{"compound": "YAuGe", "space_group": "P63mc", "system": "electrons", "method": "HSE06 with spin–orbit coupling", "Seebeck coefficient at 300 K (doping 1e+18 per cm³) [μV/K]": -31, "Seebeck coefficient at 300 K (doping 1e+19 per cm³) [μV/K]": -32, "Seebeck coefficient at 300 K (doping 1e+20 per cm³) [μV/K]": -44, "Seebeck coefficient at 300 K (doping 1e+21 per cm³) [μV/K]": -54}
{"compound": "triclinic Te3SeO8", "space_group": "P-1, #2", "method": "r²SCAN+rVV10 and r²SCAN", "electron Frohlich coupling": 3.15, "electron polaron binding [meV]": 187, "electron polaron mass [m_e]": 3.4, "hole Frohlich coupling": 3.92, "hole polaron binding [meV]": 238, "hole polaron mass [m_e]": 6.6}